Calculated properties

With r²SCAN+rVV10, we obtain for GeV2Se5 (Pm) a mass density of 5.28 g/cm3, an energy relative to competing phases of 37 meV/atom, an E_coh per atom of 4.14 eV per atom and a DOS(E_F) of 0.24 per eV per atom. Calculations on trigonal Sr6Ge (#162) with r2SCAN yield a mass density of 2.71 g/cm3, an E_coh per atom of 2.27 eV per atom and a DOS(E_F) of 0.25 per eV per atom. Calculations on tetragonal Ta2Au2Ge (#85) with r2SCAN yield a mass density of 15.84 g/cm3, an energy relative to competing phases of 84 meV/atom, an E_coh per atom of 5.49 eV per atom and a DOS(E_F) of 0.40 per eV per atom. With r²SCAN+rVV10, we obtain for ZnFeAl2Te6 (P2) a mass density of 5.43 g/cm3, an energy relative to competing phases of 52 meV/atom, an E_coh per atom of 3.28 eV per atom and a DOS(E_F) of 0.16 per eV per atom. Calculations on Tl2W2O7 (P-1) with r2SCAN yield a mass density of 7.26 g/cm3, an energy relative to competing phases of 61 meV/atom and an E_coh per atom of 5.56 eV per atom. Calculations on triclinic RbInGeCl6 (#2) with r2SCAN yield a mass density of 2.87 g/cm3, an energy relative to competing phases of 17 meV/atom and an E_coh per atom of 3.09 eV per atom. With r2SCAN, we obtain for NiTh4N4 (P4/nmm) a mass density of 11.56 g/cm3, an energy relative to competing phases of 27 meV/atom, an E_coh per atom of 6.82 eV per atom and a DOS(E_F) of 0.47 per eV per atom. With r2SCAN, we obtain for Li2PtCu (Fm-3m) a mass density of 9.28 g/cm3, an energy relative to competing phases of 120 meV/atom, an E_coh per atom of 3.48 eV per atom and a DOS(E_F) of 0.23 per eV per atom. Calculations on tetragonal CoO (cobaltous oxide) (#131) with r²SCAN+U yield a mass density of 5.26 g/cm3 and an energy relative to competing phases of 89 meV/atom. As measured, CoO (fcc, Fm-3m) has a density of 6.45 g/cm³. With r2SCAN, we obtain for tetragonal SiO (silicon(II) oxide) (#140) a mass density of 2.09 g/cm3, an energy relative to competing phases of 345 meV/atom and an E_coh per atom of 5.68 eV per atom. In the lab, SiO (phase not stated) shows a density of 2.13 g/cm³. Calculations on tetragonal Y2NiBi4 (#129) with r²SCAN+rVV10 yield a mass density of 9.61 g/cm3, an E_coh per atom of 3.96 eV per atom and a DOS(E_F) of 0.551 per eV per atom. Calculations on monoclinic La2TbScO6 (#14) (spin polarization neglected) with r²SCAN+U yield a mass density of 6.64 g/cm3. Calculations on tetragonal Sr4MgPdSi2 (#140) with r2SCAN yield a mass density of 4.10 g/cm3, an energy relative to competing phases of 59 meV/atom, an E_coh per atom of 3.26 eV per atom and a DOS(E_F) of 0.17 per eV per atom. With r2SCAN, we obtain for TaMo2C2 (P21/c) a mass density of 11.04 g/cm3, an energy relative to competing phases of 28 meV/atom, an E_coh per atom of 7.22 eV per atom and a DOS(E_F) of 0.44 per eV per atom. Calculations on orthorhombic Sr4SiSe2 (#38) with r2SCAN yield a mass density of 3.91 g/cm3, an energy relative to competing phases of 59 meV/atom, an E_coh per atom of 3.91 eV per atom and a DOS(E_F) of 0.03 per eV per atom. With r²SCAN+rVV10, we obtain for BiAlSe2F4 (P3) a mass density of 5.15 g/cm3, an energy relative to competing phases of 96 meV/atom and an E_coh per atom of 4.30 eV per atom. Calculations on cubic Ti2Co3RhIn2 (#224) with PBEsol yield a mass density of 8.97 g/cm3, an energy relative to competing phases of 31 meV/atom and a DOS(E_F) of 0.41 per eV per atom. With r2SCAN, we obtain for rhombohedral HfTi7MnB18 (#160) a mass density of 5.42 g/cm3, an energy relative to competing phases of 33 meV/atom, an E_coh per atom of 6.69 eV per atom and a DOS(E_F) of 0.13 per eV per atom. Calculations on tetragonal Rb2K4CdP2Te (#123) with r2SCAN yield a mass density of 2.75 g/cm3, an energy relative to competing phases of 80 meV/atom and an E_coh per atom of 2.12 eV per atom. Calculations on monoclinic Li2Al2CrO5 (#12) with r²SCAN+U yield a mass density of 3.72 g/cm3. Calculations on monoclinic BaCu3SbO5 (#15) with r2SCAN yield a mass density of 5.55 g/cm3, an energy relative to competing phases of 36 meV/atom and an E_coh per atom of 4.49 eV per atom. Calculations on tetragonal CsAu (caesium auride) (#142) with r2SCAN yield a mass density of 7.17 g/cm3, an energy relative to competing phases of 60 meV/atom and an E_coh per atom of 2.35 eV per atom. As measured, CsAu (CsCl type, Pm-3m) has a density of 7.065 g/cm³. Calculations on triclinic Mn2FeMoO6 (#1) with r²SCAN+U yield a mass density of 5.32 g/cm3. Calculations on tetragonal YB4 (yttrium tetraboride) (#127) with revTPSS yield a mass density of 4.39 g/cm3 and a DOS(E_F) of 0.10 per eV per atom. Measurements on it find a density of 4.32 g/cm³ (tetragonal, calculated from lattice parameters). Calculations on Ni2MoO6 (P-1) with r²SCAN+U yield a mass density of 4.85 g/cm3, an energy relative to competing phases of 46 meV/atom and a DOS(E_F) of 0.11 per eV per atom. Calculations on rhombohedral NbFeNiAs (#160) with r²SCAN+rVV10 yield a mass density of 8.83 g/cm3, an energy relative to competing phases of 495 meV/atom, an E_coh per atom of 4.89 eV per atom and a DOS(E_F) of 0.52 per eV per atom. With r2SCAN, we obtain for orthorhombic KSnNb2N5 (#62) (spin polarization neglected) a mass density of 4.80 g/cm3 and an E_coh per atom of 5.24 eV per atom. Calculations on monoclinic Pd6B (#15) with r2SCAN yield a mass density of 10.99 g/cm3, an energy relative to competing phases of -5 meV/atom, an E_coh per atom of 4.60 eV per atom and a DOS(E_F) of 0.55 per eV per atom. With r2SCAN, we obtain for orthorhombic FeCoB (#69) a mass density of 7.87 g/cm3, an energy relative to competing phases of 45 meV/atom, an E_coh per atom of 5.41 eV per atom and a DOS(E_F) of 0.51 per eV per atom. Calculations on monoclinic In3O5 (#14) with r2SCAN yield a mass density of 6.40 g/cm3, an energy relative to competing phases of 97 meV/atom and an E_coh per atom of 4.32 eV per atom. Calculations on tetragonal YB2C2 (#127) with r2SCAN yield a mass density of 4.39 g/cm3, an E_coh per atom of 6.88 eV per atom and a DOS(E_F) of 0.182 per eV per atom. With r²SCAN+rVV10, we obtain for trigonal Pt2Ga2Te5 (#156) a mass density of 8.20 g/cm3, an energy relative to competing phases of 42 meV/atom, an E_coh per atom of 3.84 eV per atom and a DOS(E_F) of 0.24 per eV per atom.